First-principles data

At the r2SCAN+rVV10 level, HfZrS6 (Pm) (temperature: 300) shows a c-axis phonon thermal conductivity κ_ph at T = 300 K (Boltzmann transport equation, r²SCAN meta-GGA) of 1.59 W/(m K). At the r2SCAN+rVV10 level, ZnBeTe2 (I-42d, tetragonal) (temperature: 300) shows a c-axis phonon thermal conductivity κ_ph at T = 300 K (Boltzmann transport equation, r²SCAN meta-GGA) of 15.89 W/(m K) and an isotope effect P = κ_pure/κ_nat − 1 on the lattice thermal conductivity at 300 K in vdW-corrected r2SCAN of 6.0 %. At the r2SCAN+rVV10 level, CuCdAuSiTe4 (I-4, tetragonal) (temperature: 300) shows a c-axis phonon thermal conductivity κ_ph at T = 300 K (Boltzmann transport equation, r²SCAN meta-GGA) of 0.64 W/(m K). According to r2SCAN meta-GGA, Na6Bi2Mg2HgCdO12 (P2, monoclinic) (temperature: 300) has a c-axis phonon thermal conductivity κ_ph at T = 300 K (Boltzmann transport equation, r²SCAN meta-GGA) of 2.10 W/(m K). According to r2SCAN meta-GGA, CaMg4SnBi2 (R-3m, rhombohedral) (temperature: 300) has a c-axis phonon thermal conductivity κ_ph at T = 300 K (Boltzmann transport equation, r²SCAN meta-GGA) of 4.04 W/(m K). According to r2SCAN+rVV10, CuAu3Ga3AlTe8 (P-4, tetragonal) (temperature: 300) has a c-axis phonon thermal conductivity κ_ph at T = 300 K (Boltzmann transport equation, r²SCAN meta-GGA) of 0.42 W/(m K). According to r2SCAN+rVV10, Se2S (C2, monoclinic) (temperature: 300) has a c-axis phonon thermal conductivity κ_ph at T = 300 K (Boltzmann transport equation, r²SCAN meta-GGA) of 3.88 W/(m K). At the r2SCAN meta-GGA level, CdSc2O4 (Fd-3m) (temperature: 300) shows a c-axis phonon thermal conductivity κ_ph at T = 300 K (Boltzmann transport equation, r²SCAN meta-GGA) of 13.56 W/(m K). At the r2SCAN+rVV10 level, Zn2InPS2 (Pca21, orthorhombic) (temperature: 300) shows a c-axis phonon thermal conductivity κ_ph at T = 300 K (Boltzmann transport equation, r²SCAN meta-GGA) of 20.97 W/(m K). According to r2SCAN meta-GGA, SmPaO4 (P4/mmm, tetragonal) (temperature: 300) has a c-axis phonon thermal conductivity κ_ph at T = 300 K (Boltzmann transport equation, r²SCAN meta-GGA) of 7.71 W/(m K). At the r2SCAN meta-GGA level, CaMg2AsP (P3m1, trigonal) (temperature: 300) shows a c-axis phonon thermal conductivity κ_ph at T = 300 K (Boltzmann transport equation, r²SCAN meta-GGA) of 4.70 W/(m K). At the r2SCAN+rVV10 level, Ba3SiTe5 (Pnma) (temperature: 300) shows a c-axis phonon thermal conductivity κ_ph at T = 300 K (Boltzmann transport equation, r²SCAN meta-GGA) of 0.40 W/(m K). According to r2SCAN meta-GGA, ZrSn2O6 (C2/m, monoclinic) (temperature: 300) has a c-axis phonon thermal conductivity κ_ph at T = 300 K (Boltzmann transport equation, r²SCAN meta-GGA) of 12.50 W/(m K). At the r2SCAN meta-GGA level, gallium orthoarsenate (Cmmm, orthorhombic) (temperature: 300) shows a c-axis phonon thermal conductivity κ_ph at T = 300 K (Boltzmann transport equation, r²SCAN meta-GGA) of 41.34 W/(m K). At the r2SCAN+rVV10 level, half-Heusler NbIrGe (temperature: 300, grain: 20) shows a c-axis phonon thermal conductivity κ_ph at T = 300 K (Boltzmann transport equation, r²SCAN meta-GGA) of 33.23 W/(m K). At the r2SCAN meta-GGA level, Li6La3Bi3Te4O24 (I4132, cubic) (temperature: 300) shows a c-axis phonon thermal conductivity κ_ph at T = 300 K (Boltzmann transport equation, r²SCAN meta-GGA) of 0.93 W/(m K).